{"compound": "P_S in freestanding 1L MoS2 (2H phase, biaxial strain ε = −2%)", "method": "rev-vdW-DF2", "remark": "not checked against measurements", "formation energy when neutral (from black P and α-S) [eV]": 2.05}